First-principles data

Compound; Case; Method; Remark; Estimated outward translational energy of the desorbed Cl atom after a recoil of 5.516 eV [eV]
initially bare Cu(110), then modified (added Cl: 1.4 per nm²); recoil ejection of Cl from the surface, kick along the outward normal to the Cl atom, which has 2 Cl-Cu bonds to the surface and is outermost, 0.72 nm² cell at 0 K; r2SCAN molecular dynamics; not checked against measurements; 1.69